Computed values

According to HSE06, an As dangling bond (backed by one Al, one Ga and one In) near the interface of Al2O3 on As-terminated In0.5Ga0.5As(001) (1.1 Å into the In0.5Ga0.5As from interface 1, the upper As-terminated (001) face of In0.5Ga0.5As against Al2O3) (remark: one site in one model; one charge is only metastable; this method failed its lab check on Si and SiC; includes rebonding) has a vertical level above valence band of In0.5Ga0.5As (charge +1 to 0) of 1.05 eV, a relaxation energy after the vertical transition (charge +1 to 0) of 0.49 eV, a vertical level above valence band of In0.5Ga0.5As (charge 0 to +1) of -0.05 eV, a relaxation energy after the vertical transition (charge 0 to +1) of 0.61 eV and a mass-weighted displacement ΔQ between the charge states (+1/0) of 5.5 amu^½ Å.